First-principles data

At the RPBE//rev-vdW-DF2 level, the reaction SiH3Cl* → SiH3* + Cl* on Ru/Si-terminated CsCl-type RuSi(110) precovered with 7.2 Cl per nm² (0.97 nm² cell) (remark: the saddle has no imaginary mode on a rigid slab; the surface itself rearranges; the layer rearranges into a higher form than its reference, and a lower one may exist) shows a reverse activation barrier from the separately adsorbed products of 0.71 eV, an energy of the transition state relative to the gas-phase reactant of 1.54 eV and an energy of the transition state less that on the clean surface, both relative to the gas of 1.46 eV.
According to optB88-vdW//rev-vdW-DF2, the reaction SiH3CH3* → CH3* + SiH3* on Ni/Si-terminated NiSi(111) precovered with 6.9 Cl per nm² (1.16 nm² cell) (remark: the same calculation in rev-vdW-DF2 missed its lab check on clean surfaces' barriers; the layer rearranges into a higher form than its reference, and a lower one may exist; the barrier may be too high, as the path starts above the reactants' lowest state; the saddle has no imaginary mode on a rigid slab) has a reverse activation barrier from the separately adsorbed products of 2.09 eV.
At the RPBE//rev-vdW-DF2 level, the SiHCl2–H bond-breaking step SiH2Cl2* → SiHCl2* + H* on Si-terminated CoSi2(111) with 0.7 iPr-dad nm⁻² preadsorbed (1.49 nm² cell, iPr-dad: 1,4-diisopropyl-1,4-diazabutadiene) (remark: the saddle is mainly another motion than the bond's breaking) shows a reverse activation barrier from the separately adsorbed products of 1.32 eV and an energy of the transition state relative to the gas-phase reactant of 0.66 eV.
At the rev-vdW-DF2 level, the reaction CH3CH2I* → CH2CH2I* + H* on Mo(110) precovered with 5.3 Br per nm² (1.12 nm² cell) (remark: this method missed its lab check on clean surfaces' barriers; the layer rearranges into a higher form than its reference, and a lower one may exist; an adsorbed state may be short-lived; the saddle is mainly another motion than the bond's breaking; further bonds break past the saddle) shows a reverse activation barrier from the separately adsorbed products of 0.20 eV.